Computed values

DFT-r2SCAN predicts that hydrogen-occupied oxygen vacancy (one H) in amorphous InGaZnO₄ (total charge -1, r(H–Zn)₁ = 1.61 Å, r(H–Zn)₂ = 1.65 Å, r(H···O) = 2.50 Å to the nearest O) (remark: a learned potential made the glass; this method's wavenumbers just missed their lab check) has a wavenumber of the stiffest harmonic H mode of 1823 cm^-1 and a net Bader charge of H of -0.42 e.